SevenNet-l3i5 (machine-learned potential) predicts that In₃Al₂AsSb₄ (space group R3m, no. 160) (-1.5% biaxial strain in the (0001) plane) has a cell volume per atom of 32.0 A^3/atom.
PET-MAD-S 1.6 (machine-learned potential) predicts that MgHgSn2P4 (space group I-4) has a cell volume per atom of 25.3 A^3/atom.
LDA (VWN) predicts that CaLaTi₄Ir₆ (space group I4/mmm, no. 139) has a density of states within about 0.4 eV of the Fermi energy of 0.618 states/eV per atom.
MACE-MPA-0 (machine-learned potential) predicts that Hg₂Mg₄SeTe₅ (space group P3m1, no. 156) has a C44 of 11.49 GPa, a ν (Hill average) of 0.330, a longitudinal acoustic velocity (polycrystalline average) of 3.247 km/s, a polycrystalline transverse sound velocity of 1.636 km/s and a Debye temperature (elastic) of 167.7 K.
HSE gives Ca₃In₆Bi₂Sb (space group C2/m, no. 12) a cell volume per atom of 28.0 A^3/atom.
HSE gives BaMg2Ge2 (space group I4/mmm) a density of states within about 0.2 eV of the Fermi energy of 0.175 states/eV per atom.
r²SCAN gives Y₂Si₃Al₃ (space group Pmmm, no. 47) a density of states within about 0.2 eV of the Fermi energy of 0.379 states/eV per atom.
GGA-PBEsol gives Co₂AlSi₂ (space group P-3m1, no. 164) (+0.75% biaxial strain in the (10-10) plane) a wavenumber of the lowest-lying optical phonon at the Brillouin zone centre (negative if imaginary) of 208.8 cm⁻¹.